Computed values

Task: estimate the RPBE result for SiO2 in P3121 (α-quartz structure, in biaxial tension in (11-20), equal strains in the plane, free along its normal).
Answer: true stress averaged over the two in-plane directions at ε_biax = 0.8% 0.80 GPa, true stress averaged over the two in-plane directions at ε_biax = 2% 2.84 GPa, true stress averaged over the two in-plane directions at ε_biax = 2.5% 3.87 GPa, true stress averaged over the two in-plane directions at ε_biax = 3% 4.92 GPa, true stress averaged over the two in-plane directions at ε_biax = 4% 7.01 GPa and true stress averaged over the two in-plane directions at ε_biax = 6% 11.1 GPa

Task: estimate the GGA-PBEsol result for CoSi2 in Fm-3m (fluorite-type structure, in biaxial tension in (111), equal strains in the plane, free along its normal) (remark: past the first instability in r2SCAN).
Answer: true stress averaged over the two in-plane directions at ε_biax = 18% 31.8 GPa, true stress averaged over the two in-plane directions at ε_biax = 20% 31.9 GPa, true stress averaged over the two in-plane directions at ε_biax = 22% 31.6 GPa and true stress averaged over the two in-plane directions at ε_biax = 24% 19.2 GPa